Computed values

formula & space group & theory & magnetic moment [Bohr magnetons per atom] \\
\hline
RbBa$_{2}$VF$_{8}$ & P2/m, #10 & r2SCAN+U & 0.17 \\